DFT results

BaFeF$_{4}$ (Cmc2$_{1}$)
functional: r²SCAN
largest atomic magnetic moment: 3.36 Bohr magnetons
magnetic polarization J: 0.00 T
energy of the lowest non-ferromagnetic order relative to the ferromagnetic state: -31 meV per magnetic atom
lab value: ordered moment = 4.1 μB (for Fe, 4.2 K)

CaLa$_{3}$C (Pm-3m)
functional: r²SCAN
largest atomic magnetic moment: 0.15 Bohr magnetons
magnetic polarization J: 0.08 T
magnitude of the spin polarization at the Fermi level: 25 %
energy of the lowest non-ferromagnetic order relative to the ferromagnetic state: 14.2 meV per magnetic atom

V$_{8}$O$_{7}$F$_{2}$ (R-3m)
functional: r²SCAN+rVV10
largest atomic magnetic moment: 2.12 Bohr magnetons
magnetic polarization J: 0.00 T
energy of the lowest non-ferromagnetic order relative to the ferromagnetic state: -418.8 meV per magnetic atom

CrTiO$_{3}$ (Cc)
functional: r²SCAN+U
remark: the magnetic order is undecided
largest atomic magnetic moment: 2.37 Bohr magnetons
magnetic polarization J: 0.46 T
energy of the lowest non-ferromagnetic order relative to the ferromagnetic state: -39 meV per magnetic atom

Hg2MnI6 (P2/c)
functional: r²SCAN+U+rVV10
largest atomic magnetic moment: 4.47 Bohr magnetons
magnetic polarization J: 0.00 T
energy of the lowest non-ferromagnetic order relative to the ferromagnetic state: -86 meV per magnetic atom

Eu$_{2}$CdZn (Fm-3m)
functional: r²SCAN
largest atomic magnetic moment: 6.93 Bohr magnetons
magnetic polarization J: 0.00 T
magnitude of the spin polarization at the Fermi level: 0.0 %
energy of the lowest non-ferromagnetic order relative to the ferromagnetic state: -60.6 meV per magnetic atom

TcClF3 (P-4n2)
functional: r²SCAN
largest atomic magnetic moment: 1.48 Bohr magnetons
magnetic polarization J: 0.00 T
energy of the lowest non-ferromagnetic order relative to the ferromagnetic state: -54 meV per magnetic atom

Rb$_{4}$KMnS$_{4}$ (C2/c)
functional: PBE
largest atomic magnetic moment: 3.27 Bohr magnetons
magnetic polarization J: 0.00 T
energy of the lowest non-ferromagnetic order relative to the ferromagnetic state: -4.1 meV per magnetic atom

vanadium monoxide (Fm-3m)
functional: PBE+U
largest atomic magnetic moment: 2.19 Bohr magnetons
magnetic polarization J: 0.00 T
energy of the lowest non-ferromagnetic order relative to the ferromagnetic state: -280 meV per magnetic atom

Li$_{2}$PbMnS$_{4}$ (I-42m)
functional: r²SCAN
largest atomic magnetic moment: 3.01 Bohr magnetons
magnetic polarization J: 0.21 T
magnitude of the spin polarization at the Fermi level: 100 %
energy of the lowest non-ferromagnetic order relative to the ferromagnetic state: 48.3 meV per magnetic atom

LiYCo$_{4}$ (F-43m)
functional: r²SCAN
largest atomic magnetic moment: 1.79 Bohr magnetons
magnetic polarization J: 0.81 T
magnitude of the spin polarization at the Fermi level: 65 %
energy of the lowest non-ferromagnetic order relative to the ferromagnetic state: 93.4 meV per magnetic atom

FeCo$_{4}$ (P6$_{3}$/mmc)
functional: r²SCAN
largest atomic magnetic moment: 2.86 Bohr magnetons
magnetic polarization J: 2.12 T
magnitude of the spin polarization at the Fermi level: 57 %
energy of the lowest non-ferromagnetic order relative to the ferromagnetic state: 68 meV per magnetic atom
lab value: Fe0.2Co0.8 (alloy): saturation moment per atom = 1.95 μB

manganese oxyhydroxide (P1)
functional: PBE+U
remark: the magnetic order is undecided
largest atomic magnetic moment: 3.52 Bohr magnetons
magnetic polarization J: 1.19 T
energy of the lowest non-ferromagnetic order relative to the ferromagnetic state: 1 meV per magnetic atom

GdH2 (Fm-3m)
functional: PBE
largest atomic magnetic moment: 6.81 Bohr magnetons
magnetic polarization J: 0.00 T
magnitude of the spin polarization at the Fermi level: 0.0 %
energy of the lowest non-ferromagnetic order relative to the ferromagnetic state: -9 meV per magnetic atom

NaGd$_{4}$As$_{3}$S$_{2}$ (R-3m)
functional: r²SCAN+rVV10
remark: the magnetic order is undecided
largest atomic magnetic moment: 7.02 Bohr magnetons
magnetic polarization J: 1.33 T
magnitude of the spin polarization at the Fermi level: 100 %
energy of the lowest non-ferromagnetic order relative to the ferromagnetic state: 0.0 meV per magnetic atom

Y$_{6}$Fe$_{14}$Co$_{8}$Al (Fm-3m)
functional: r²SCAN
largest atomic magnetic moment: 2.80 Bohr magnetons
magnetic polarization J: 1.21 T
magnitude of the spin polarization at the Fermi level: 27 %
energy of the lowest non-ferromagnetic order relative to the ferromagnetic state: 121 meV per magnetic atom